DFT results

Calculations on a nanosheet of trigonal WSSe (space group P-3m1) (2 monolayers) with LDA (VWN) yield a m_e* of 0.56 mₑ.
Calculations on monoclinic YSc2In3N6 (space group C2/m) with SevenNet-l3i5+D3(BJ) (machine-learned potential) (remark: without LO-TO splitting) yield a top zone-centre optical mode of 589 1/cm.
With GGA-PBEsol, we obtain for monoclinic RuNiSi2(001) (space group P21) (13.7 Å thick layer) a surface energy of 2.16 J m⁻².
With rev-vdW-DF2, we obtain for a nanosheet of rhombohedral RuFeCl6 (space group R3) (layer number N = 1) (remark: doubtful) an energy of cleavage of 0.26 J m⁻².
Calculations on a nanosheet of Sn3TeSe5 with PBEsol+D3(BJ) (remark: doubtful) yield an E_vac − E_VBM of 5.76 eV.
Calculations on a nanosheet of trigonal HfSTe (space group P3m1) (2 monolayers) with PBE+D3(BJ) yield a density of states within about 0.2 eV of the Fermi energy of 0.226 states/eV per atom.
With PET-OMat-S (machine-learned potential), we obtain for tetragonal PbSnSe2(100) (space group P4/nmm) (8.7 Å thick layer) a surface energy of 0.19 J m⁻².
With GGA-PBEsol, we obtain for Zn substituting for Al (4-fold site) in θ-Al2O3 (space group C2/m) (1 in 16) a calculated maximum bandgap in the neighbourhood of the Fermi energy of 4.150 eV and a calculated occupied-unoccupied gap of 0.000 eV. Experiment gives undoped Al2O3 (θ, C2/m) a band gap of 7.4 eV.
With PBE+D3, we obtain for substitutional Pb on the In site (site 2 of 2) in rhombohedral InGaP2 (space group R3m) (biaxial ε_∥ = -1% in (0001) ({111} in cubic indices), 1/8 substitution) a calculated occupied-unoccupied gap of 0.000 eV.
With GGA-PBE, we obtain for monoclinic Mg2GeSnN4 (space group Pc) a crystallographic density D_x of 4.669 g/cm^3, an average nearest-neighbour interatomic distance of 1.959 Å, a unit-cell edge length a of 5.382 Å, a lattice parameter b of 5.763 Å, a c of 8.653 Å and a β angle of the conventional unit cell of 128.3 deg.
With GGA-PBEsol, we obtain for orthorhombic InS(001) (space group Pnnm) (7.9 Å thick layer) an E_vac − E_CBM of 4.31 eV.
Calculations on tetragonal RuCuAl4 (space group P4/mmm) with GGA-PBEsol yield a density of states within about 0.4 eV of the Fermi energy of 0.480 states/eV per atom.